Computed values

Calculations on TiSiN2O (Cm) with PBE yield a formation energy from the elements of -1.7 eV per atom.

With HSE06@PBE, we obtain for the aluminum oxide (11-20) surface (R3m, No. 160) (9.1 Å thin film) a calculated minimum vertical band gap of 5.288 eV. In experiments on bulk Al2O3 (α (sapphire), R-3c), the band gap is 8.8 eV.

Calculations on a neutral Si vacancy (site 3 of 14) in GeSi14C (P3m1, No. 156) (cell size N_atoms = 48) with LDA yield an electronic density of states near the Fermi level (within about 0.4 eV) of 0.140 states/eV per atom.

Calculations on brunogeierite (GeFe2O4) with PW91 yield a net magnetization of 1.1 μB per atom.

With PBEsol, we obtain for ordered PbZr0.5Hf0.5O3 (Pmm2, No. 25) a unit-cell parameter a of 4.111 angstrom, a unit-cell edge length b of 8.223 angstrom, a unit cell dimension c of 4.218 angstrom, a density of 9.086 g/cc, an average nearest-neighbor distance of 2.131 angstrom and a mean separation ⟨d⟩ between hafnium and its 5 closest neighbors of 2.058 angstrom.

Calculations on ZrSnS2Se2 (P2/m, No. 10) with r2SCAN+rVV10+SOC (remark: doubtful: it includes the strain energy of another functional's geometry) yield a formation energy from the elements of -1.1 eV per atom.

With PBEsol, we obtain for a Bi substitutional on W in ordered TaW0.5Mo0.5 (C2/m, No. 12) (20% Bi substitution) an electronic density of states near the Fermi level (within about 0.4 eV) of 0.703 states/eV per atom.

With PET-MAD-S 1.6 (machine-learned potential), we obtain for the FeB-type lanthanum monosilicide (010) surface (4.0 Å thin film) an E_surf of 1.0 J m⁻².

With r2SCAN+D3(BJ), we obtain for a 2D sheet of BiSbTe3 (R3m, No. 160) (thickness of 2 layers) a cleavage energy E_cl of 0.3 J m⁻².

With PBE, we obtain for the (100) surface of Si5C3Ge2 (C2) (15.3 Å film) (remark: doubtful: the cells may differ in a second way, such as a distortion that only some of them made, so their differences needn't come from the stated change) an ionization potential of 4.7 eV.

With rigid-ion Morse (force field), we obtain for Zn2TiSnO6 (R3) a volume per atom of 11 Å3/atom.

Calculations on TaNbTeSe7 (P1) with PBE+SOC (remark: doubtful: it includes the strain energy of another functional's geometry) yield a ΔE_mix vs. P422 TaNbTe8 and P422 TaNbSe8 of 1.327 meV atom⁻¹.